OH adsorbed on hydroxylated α-Al2O3(0001), with 15.3 bridging OH per nm², molecular adsorption, coverage 0.73 nm⁻² by r2SCAN+rVV10 (remark: not checked against measurements; at best metastable, as a reacted form is lower in r2SCAN+rVV10) → adsorption energy (negative if bound) -0.61 eV
CO2/Mo(321) adsorption system by RPBE//rev-vdW-DF2 (remark: the same calculation in rev-vdW-DF2 missed its lab check) → adsorption energy (negative if bound) -1.08 eV, formation energy (against H2O(g), CH4(g) and H2(g)) 0.94 eV